First-principles data

Crystal; Symmetry; System; Functional; Remark; Result
In4CuAg2; #12; (100) facet, 11.9 Å thick film; r²SCAN; -; average DOS within approximately ±0.2 eV of the Fermi level 0.338 states/eV per atom
Ru2ZrSi2; #139; (100) facet, 8.1 Å thick film; GGA-PBEsol; -; average DOS within approximately ±0.2 eV of the Fermi level 0.632 states/eV per atom
GaIn5P5Sb; #25; neutral In vacancy (site 2 of 5), 24-atom host supercell, chemical potentials taken from the elemental phases; MS1; doubtful: it includes the strain energy of another functional's geometry; formation enthalpy 2.32 eV
Sn2IrLa6; #189; (10-10) facet, 22.0 Å thick film; HSE; -; average DOS within approximately ±0.2 eV of the Fermi level 0.753 states/eV per atom
AgMgCl3; #11; (001) facet, 17.7 Å thick film; HISS; -; calculated VBM–CBM gap 4.66 eV
Zn3CdS3Te; #44; -; HSE; -; "density ρ 4.716 g/cc; average distance from each atom to its closest neighbor 2.426 Å; unit cell dimension a 8.076 Å; cell length b 8.126 Å; c-axis lattice parameter 11.43 Å; mean S–neighbor distance (4 nearest neighbors) 2.437 Å"
NiNaO2; #14; (010) facet, 4.5 Å thick film; r²SCAN+rVV10; -; ionisation energy 4.21 eV
Nb3CN2; #155; substitutional Hf on the Nb site (site 1 of 2), 1/24 substitution; HSE; -; average DOS within approximately ±0.4 eV of the Fermi level 0.286 states/eV per atom